First-principles data

crystal; method; remark; site-to-site jump frequency per path along the easiest direction at 25 °C [s⁻¹]; site-to-site jump frequency per path along the easiest direction at 100 °C [s⁻¹]; site-to-site jump frequency per path along the easiest direction at 250 °C [s⁻¹]; site-to-site jump frequency per path along the easiest direction at 400 °C [s⁻¹]
lone S ad-atom on Al(110); transition-state theory on PBEsol with r2SCAN+rVV10's prefactor; the same calculation in r2SCAN+rVV10 missed its lab check on barriers; 3.3e+08; 2.2e+09; 1.9e+10; 6.2e+10